DFT results

GGA-PBEsol run on superlattice of alternating (001) layers of anatase TiO2 and ZrO2, 2 and 1 cation planes in turn, stress-free, space group C2/c (remark: not checked against measurements) finished: minimum Γ-point optical phonon wavenumber (36-atom cell, without LO/TO splitting) = 35 cm⁻¹, highest zone-centre optical phonon frequency in the 36-atom cell without LO-TO splitting = 835 cm⁻¹
GGA-PBEsol run on perovskite SrZrO3 with 1 Zr replaced by C in a supercell of 8 formula units, stress-free, space group P1 (remark: not checked against measurements) finished: minimum Γ-point optical phonon wavenumber (40-atom cell, without LO/TO splitting) = 52 cm⁻¹, highest zone-centre optical phonon frequency in the 40-atom cell without LO-TO splitting = 1399 cm⁻¹